Calculated properties

* Ba2MnCoO6 (space group P-3m1): LAK (remark: doubtful: it includes the strain energy of another functional's geometry) energy of mixing from BaCoO3 and BaMnO3 in the P63/mmc structure 19.60 meV/atom